Calculated properties

Ti4O5N2 (011) (space group P-1, no. 2) was studied in r2SCAN, where its surface energy per unit area equals 1.08 J/m².
Within r2SCAN+rVV10, HgZn2Be7Te10 (051) (space group C2, no. 5) is found to have a surface energy per unit area of 0.48 J/m².